First-principles data

crystal	space group	case	theory	formation energy per atom [eV per atom]
TiSe2	R-3m	sheet, 1 layer	r2SCAN+D3(BJ)	-1.21